Calculated properties

Crystal & Symmetry & System & Functional & Result \\
\hline
rhombohedral yttrium gallium iodide YGaI$_{6}$ & R3 & - & r²SCAN+rVV10 & magnetization M 0.00 μB/atom \\
tetragonal lithium orthothiostannate (Li$_{4}$SnS$_{4}$) & I$\bar{4}$2m & - & r2SCAN meta-GGA & B$_{0}$ 31 GPa \\
tetragonal gadolinium rhodium boride Gd$_{2}$Rh$_{6}$B & P4/mmm & - & r2SCAN meta-GGA & ΔH$_{f}$ -0.64 eV/atom \\
NaCuS & P63/mmc & gap: HSE06, wavelength: 589, thickness: 500 & r2SCAN meta-GGA & calculated Kane energy at the minimum direct band gap 2.95 eV \\